Computed values

Q: What does r²SCAN+rVV10 give for a 5-atom iridium nucleus on the clean monoclinic WO3(001) surface (lowest flat-lying form) (remark: the flat form isn't level)?
A: The shortest Ir-Ir distance within the cluster is 2.34 Å, the shortest distance to a surface O atom is 1.93 Å, the net Bader charge on the cluster is 1.58 e, the net Hirshfeld spin moment on the cluster is 2.6 μB and the adhesion energy against the free cluster frozen in this shape (positive if bound) is 6.84 eV.